First-principles data

1. HfO2 (space group Pca21), In on Hf's site, charge 0, spin 1/2, about C1 symmetry, nucleus: O with 1 In at 2.07 Å and 2 Hf at 2.08 to 2.14 Å, 2.91 Å from the atom with the most spin: r2SCAN on HSE06 geometries (remark: a lower, rearranged state exists; the electron may be partly the host's own; in a test radical the isotropic part was over 25% off the all-electron value) isotropic hyperfine parameter a for ¹⁷O -5.90 MHz, ¹⁷O anisotropic HFCC A_aniso (A∥ = A_iso + 2A_aniso) -6.23 MHz
2. hafnium zirconium oxide HfZrO4 (space group Pc, monoclinic), F_{O}-Y_{Zr}, polar orthorhombic phase, Hf and Zr in alternate (001) planes, charge +1, spin 1/2, on the O site with 1 Hf and 2 Zr at a mean 2.11 Å, about C1 symmetry, nucleus: O with 2 Hf at 2.09 to 2.13 Å and 1 Zr at 2.19 Å, 2.7 Å from the atom with the most spin: DD-PBE0 on HSE06 geometries (remark: a lower, rearranged state exists) isotropic hyperfine parameter a for ¹⁷O -7.05 MHz, ¹⁷O anisotropic HFCC A_aniso (A∥ = A_iso + 2A_aniso) -8.24 MHz, eQV_zz/h at the ¹⁷O nucleus 0.82 MHz, spin-up minus spin-down electron count in the atom's Voronoi cell 0.047 electrons
3. α-Al2O3, Ru_{i}, charge +1, spin 1/2, about Ci symmetry, nucleus: O with 4 Al at 1.89 to 2.13 Å and 1 Ru at 2.08 Å, 2.08 Å from the atom with the most spin, mean of 4 alike: HSE06 hybrid DFT isotropic hyperfine parameter a for ¹⁷O -5.51 MHz, ¹⁷O anisotropic HFCC A_aniso (A∥ = A_iso + 2A_aniso) -1.56 MHz, spin-up minus spin-down electron count in the atom's Voronoi cell 0.004 electrons, s-orbital spin population in the atom's PAW sphere 0.001 electrons
4. monoclinic ZrO2, C_{O}-Ga_{Zr}, charge 0, spin 1/2, on the O site with 3 Zr at a mean 2.09 Å, about C1 symmetry, nucleus: O with 1 C at 1.43 Å and 3 Zr at 2.17 to 2.30 Å, 1.43 Å from the atom with the most spin: r2SCAN on HSE06 geometries (remark: this charge is never the stable one; in a test radical the isotropic part was over 25% off the all-electron value) isotropic hyperfine parameter a for ¹⁷O -20.9 MHz, ¹⁷O anisotropic HFCC A_aniso (A∥ = A_iso + 2A_aniso) -13.9 MHz
5. rutile TiO2 (space group P42/mnm, tetragonal), Mn_{Ti}, charge +1, spin 2, about C1 symmetry, nucleus: O with 1 Mn at 1.89 Å and 2 Ti at 1.92 to 2.05 Å, 1.89 Å from the atom with the most spin, mean of 4 alike: DD-PBE0 on HSE06 geometries (remark: a lower, rearranged state exists) isotropic hyperfine parameter a for ¹⁷O -1.06 MHz, ¹⁷O anisotropic HFCC A_aniso (A∥ = A_iso + 2A_aniso) 3.07 MHz, eQV_zz/h at the ¹⁷O nucleus -3.48 MHz, spin-up minus spin-down electron count in the atom's Voronoi cell 0.070 electrons
6. rutile GeO2, Mn_{Ge}, charge 0, spin 3/2, about D2h symmetry, nucleus: O with 3 Ge at 1.87 to 1.91 Å, 3.45 Å from the atom with the most spin, mean of 4 alike: PBEsol on HSE06 geometries isotropic hyperfine parameter a for ¹⁷O -1.91 MHz, ¹⁷O anisotropic HFCC A_aniso (A∥ = A_iso + 2A_aniso) -0.40 MHz, eQV_zz/h at the ¹⁷O nucleus 7.78 MHz, spin-up minus spin-down electron count in the atom's Voronoi cell 0.007 electrons
7. beta-Ga2O3, Hf_{Ga}-O_{i}, charge 0, spin 1/2, on the Ga site with 6 O at a mean 2.00 Å, about C1 symmetry, nucleus: O with 2 Ga at 1.86 to 1.92 Å, 1 Hf at 2.05 Å and 1 O at 2.05 Å, 2.05 Å from the atom with the most spin: PBEsol on HSE06 geometries (remark: this charge is never the stable one) isotropic hyperfine parameter a for ¹⁷O -35.5 MHz, ¹⁷O anisotropic HFCC A_aniso (A∥ = A_iso + 2A_aniso) -46.6 MHz, eQV_zz/h at the ¹⁷O nucleus -2.46 MHz, spin-up minus spin-down electron count in the atom's Voronoi cell 0.271 electrons
8. magnesium oxide MgO, Ga_{Mg}-H_{i}, charge -1, spin 1/2, about C3v symmetry, nucleus: O with 5 Mg at 1.94 to 2.24 Å and 1 H at 2.08 Å, 2.29 Å from the atom with the most spin, mean of 3 alike: r2SCAN on HSE06 geometries (remark: this charge is never the stable one; in a test radical the isotropic part was over 25% off the all-electron value) isotropic hyperfine parameter a for ¹⁷O -15.2 MHz, ¹⁷O anisotropic HFCC A_aniso (A∥ = A_iso + 2A_aniso) -5.08 MHz
9. HfSiO4 (space group I41/amd, tetragonal), La_{Hf}-Ti_{Hf}, charge +1, spin 1, about C1 symmetry, nucleus: O with 1 Si at 1.65 Å and 1 Hf at 2.08 Å, 7.05 Å from the atom with the most spin: r2SCAN on HSE06 geometries (remark: in a test radical the isotropic part was over 25% off the all-electron value) isotropic hyperfine parameter a for ¹⁷O -39.1 MHz, ¹⁷O anisotropic HFCC A_aniso (A∥ = A_iso + 2A_aniso) -39.5 MHz